PBEsol predicts that MnFe3Ni2Ge2 (Fmmm) has an energy of formation of -0.19 eV/atom.

PET-OMat-S (machine-learned potential) gives Ba₂AgAs (R3m, no. 160) an energy of formation of -0.69 eV/atom.

r2SCAN predicts that Ti2NiH2 (I4/mmm) has an energy of formation of -0.43 eV/atom.

LDA gives β1-Cu₃Al an energy of formation of -0.19 eV/atom. When Cu3Al (phase not stated) is measured, the formation enthalpy is -16.8 kcal/mol, or -0.182 eV/atom (298 K).

PBEsol gives Mn₄Ni₄BiSb₃ (P4̄3m, no. 215) an energy of formation of -0.09 eV/atom.

r2SCAN-L predicts that β1-trinickel silicide has an energy of formation of -0.39 eV/atom. Experimentally, it has a formation enthalpy of -35.5 kcal/mol, or -0.385 eV/atom (298 K).

LDA gives CuGePO (R3m) an energy of formation of -0.52 eV/atom.

r2SCAN+SOC gives Lu₂Mg (P6₃/mmc, no. 194) an energy of formation of 0.02 eV/atom.

r2SCAN gives TaPtRhZn (I4̄m2, no. 119) an energy of formation of -0.67 eV/atom.

r2SCAN+D3(BJ) predicts that Ta₂MoCO₂ (Pm, no. 6) has an energy of formation of -1.20 eV/atom.

HSE06 predicts that TaMoGe₂Si₂ (C2/m, no. 12) has an energy of formation of -0.30 eV/atom.

HSE06 predicts that cadmium tin nitride (I4̄2d, no. 122) has an energy of formation of 0.26 eV/atom.

LDA gives In₄Al₂NAs₅ (Pm, no. 6) (remark: doubtful: it includes the strain energy of another functional's geometry) an energy of formation of -0.25 eV/atom.

PET-OMat-S (machine-learned potential) predicts that InGa₅P₃Sb₃ (P3m1, no. 156) has an energy of formation of -0.15 eV/atom.

PET-MAD-S 1.6 (machine-learned potential) predicts that Zr2Ti4CuAgN2 (I4/mmm) has an energy of formation of -0.83 eV/atom.

LDA gives W₃GeSi₂ (P4/mmm, no. 123) (remark: doubtful: it includes the strain energy of another functional's geometry) an energy of formation of 0.16 eV/atom.

N12 predicts that TiCu₄Al₃ (P4/mmm, no. 123) has an energy of formation of -0.20 eV/atom.

r2SCAN+D3(BJ) predicts that Cd3Hg3S4Se2 (P3m1) (remark: doubtful: it includes the strain energy of another functional's geometry) has an energy of formation of -0.54 eV/atom.

HSE06 predicts that Nb₂Ta₃ (C2/m, no. 12) has an energy of formation of -0.01 eV/atom.

r2SCAN predicts that Hg₃S₂Se (R3m, no. 160) has an energy of formation of -0.23 eV/atom.

optPBE-vdW gives V₄Rh₄Zn₃In (I4mm, no. 107) (remark: doubtful: it relaxed to a cell whose proportions differ from the given one's by over 8%) an energy of formation of -0.30 eV/atom.

LDA predicts that Zr₄AlGe (I422, no. 97) (remark: doubtful: it includes the strain energy of another functional's geometry) has an energy of formation of -0.57 eV/atom.

vdW-DF2 predicts that ZnGa4P4S (R3m) has an energy of formation of -0.52 eV/atom.

optB88-vdW predicts that HgZn₄S₄Te (R3m, no. 160) (remark: doubtful: it includes the strain energy of another functional's geometry) has an energy of formation of -0.64 eV/atom.

PBEsol gives TiMoN (P31m, no. 157) an energy of formation of -1.07 eV/atom.

PBEsol gives MgLa2GaN (P4/mmm) an energy of formation of -0.76 eV/atom.

optB88-vdW predicts that ZrV₂C₂ (R3̄m, no. 166) has an energy of formation of -0.62 eV/atom.

r2SCAN+D4 predicts that Sb₂STeSe (P2/m, no. 10) has an energy of formation of -0.25 eV/atom.

HSE06 gives TiIn₃ (I4/mmm, no. 139) an energy of formation of -0.08 eV/atom.

PBEsol predicts that Sb₃Te₂ (R3̄m, no. 166) has an energy of formation of -0.05 eV/atom.

PBEsol gives Mg₂SnGeAsP₃ (P1, no. 1) an energy of formation of -0.28 eV/atom.

mBEEF predicts that Zr₈Co₂NiPd (P422, no. 89) has an energy of formation of -0.34 eV/atom.